DFT results

## NbSi in Pnma, No. 62
r²SCAN, intrinsic part, bands filled at 300 K results
intrinsic spin Hall conductivity calculated with r²SCAN: -66 ħ/e S/cm
σ_SH (r2SCAN, spin ∥ spin current): 41 ħ/e S/cm

## Mg2ZnS3 in Cmc2_1, No. 36
r²SCAN+rVV10 results
crystallographic density D_x: 2.71 g/cm³
ΔE vs. competing phases: 44 meV/atom
cohesive energy E_c: 3.84 eV per atom

## ZnSnSbP in Cc, No. 9
r2SCAN meta-GGA results
highest principal lattice thermal conductivity (LTC) at room temperature from an r2SCAN phonon BTE calculation: 13.59 W/(m K)
relative increase in r²SCAN κ_lat at room temperature on removing phonon-isotope scattering: 5.44 %

## (1 1 0)-oriented La5Ni2Al3 surface in Cmcm, No. 63, no spin
r2SCAN meta-GGA results
surface energy: 0.89 J/m2